Task: estimate the r²SCAN+rVV10 result for the reaction Ru(tmm)(CO)3 → Ru(tmm)(CO)2* + CO (Ru(tmm)(CO)3 = tricarbonyl(trimethylenemethane)ruthenium) at a full inhibitor layer of methanesulfonic acid (bound by MeSO3H + OH* → CH3SO3* + H2O; 0.7 per nm²) on model SiOCH: methylated a-SiO2, 2.8 Si-CH3 nm⁻², 1.4 OH nm⁻² (1.45 nm² supercell) (remark: not checked against measurements; one patch of a glass that a learned potential made; the slab may have a lower form).
Answer: transition-state energy referenced to the reactants at infinite separation 1.35 eV, barrier height measured from the adsorbed state 1.82 eV, TS energy on the inhibited surface relative to that on the uninhibited surface, each at its best site 0.15 eV, reaction energy before product desorption, relative to the separated reactants 1.16 eV and reaction energy from the separated reactants to the separated products 1.38 eV

Q: What does transition-state theory on rev-vdW-DF2//r²SCAN+rVV10 give for the reaction C2H3O2* + H2 → AcOH + H* at a full inhibitor layer of acetic acid (bound by AcOH + OH* → C2H3O2* + H2O; 5.7 per nm²) on OH-terminated wz-CoO(0001), 5.7 bridge-bonded OH per nm², a model for cobalt's native oxide (cell footprint 1.40 nm², gas pressure set to 10 Pa) (remark: r2SCAN+rVV10 missed its lab check on layers' densities and losses; a higher saddle may lie on the way; the saddle may be that of another motion; the top comes before the co-reactant splits; this method nearly closes the oxide's gap)?
A: The Arrhenius activation energy for reaction from the adsorbed state (250 °C) is 0.90 eV, the decadic logarithm of the rate coefficient in s⁻¹ for reaction out of the adsorbed state at 250 °C is 3.2, the log10(k_rev/s⁻¹) at 250 °C is 10.2 and the log10 of the probability of reaction per gas-surface collision at 250 °C is -12.0.